Calculated properties

Compound  Space group  Theory  Result
SrTa2O6 (strontium metatantalate)  P6_3/mcm  r²SCAN  ε_inf 3.74; lowest optical phonon frequency at Γ -14 cm^-1; highest zone-centre vibrational frequency including the LO shift 768 cm^-1
H3IO2  P-1  r²SCAN  ε_inf 3.07
Ra2HfO4  I4/mmm  r²SCAN  ε_inf 4.10; lowest optical phonon frequency at Γ 70 cm^-1; highest zone-centre vibrational frequency including the LO shift 596 cm^-1
C-type AlP3O9  Cc  r²SCAN  ε_inf 2.56
Ti2O3Cl2  I2_13  r²SCAN  ε_inf 2.60; lowest optical phonon frequency at Γ 27 cm^-1; highest zone-centre vibrational frequency including the LO shift 997 cm^-1
Be3O2F2  Cmc2_1  r²SCAN  ε_inf 2.36
ThSeS  Pnma  r²SCAN  ε_inf 9.29
Ca4SbAsO  I4mm  r²SCAN  ε_inf 7.24
RuSi4P4  P1  r²SCAN  ε_inf 13.47; lowest optical phonon frequency at Γ 202 cm^-1; highest zone-centre vibrational frequency including the LO shift 534 cm^-1
Pb2ThO4  P4/nmm  r²SCAN  ε_inf 5.48
CsTl4F5  P2_1/m  r²SCAN  ε_inf 3.33; lowest optical phonon frequency at Γ 8 cm^-1; highest zone-centre vibrational frequency including the LO shift 323 cm^-1
Be(BF4)F  P31c  r²SCAN  ε_inf 1.54; lowest optical phonon frequency at Γ 15 cm^-1; highest zone-centre vibrational frequency including the LO shift 1399 cm^-1
CaCl2  Fm-3m  r²SCAN  ε_inf 2.97
CoAlSb2Se6  P2_1/m  r²SCAN  ε_inf 14.60
SrCaCu4S4  P-3m1  r²SCAN  ε_inf 7.46
Be2(SO4)F2  C2  r²SCAN  ε_inf 2.24; lowest optical phonon frequency at Γ 101 cm^-1; highest zone-centre vibrational frequency including the LO shift 1291 cm^-1
AuI2Br  P-1  r²SCAN  ε_inf 11.76
rutile manganese dioxide  -  PBEsol+U  ε_inf 11.51; lowest optical phonon frequency at Γ 98 cm^-1; highest zone-centre vibrational frequency including the LO shift 774 cm^-1
K4SeS2  R-3m  r²SCAN  ε_inf 3.65
CsHg4Cl5  Cm  r²SCAN  ε_inf 3.88
CuBS2  I-42d  HSE06  ε_inf 6.82; lowest optical phonon frequency at Γ 98 cm^-1; highest zone-centre vibrational frequency including the LO shift 720 cm^-1
CsSrTeCl  P4/nmm  r²SCAN  ε_inf 3.70; lowest optical phonon frequency at Γ 25 cm^-1; highest zone-centre vibrational frequency including the LO shift 165 cm^-1
Sr(OH)2·H2O  Pc  r²SCAN  ε_inf 2.59
Lu3GaO6  Cmc2_1  LDA  ε_inf 4.34; lowest optical phonon frequency at Γ 75 cm^-1; highest zone-centre vibrational frequency including the LO shift 698 cm^-1